DFT results

formula; space group; theory; result
ScRu2Be2; P4/mbm; DFT (r2SCAN); "shortest Be–Be bond length 2.07 Å; NN Ru–Be separation 2.40 Å; NN Sc–Be separation 2.53 Å"
Na2CaF4; I4_1/amd, tetragonal; DFT (r2SCAN); "NN Ca–F separation 2.26 Å; NN Na–F separation 2.26 Å"
SrRuAs2; P4/nmm, tetragonal; DFT (r2SCAN); "NN Ru–As separation 2.42 Å; shortest As–As bond length 2.88 Å; NN Sr–As separation 3.20 Å"
Ba4BiSbO; I4mm, tetragonal; r²SCAN+rVV10; "NN Ba–O separation 2.64 Å; NN Ba–Sb separation 3.42 Å; NN Ba–Bi separation 3.69 Å"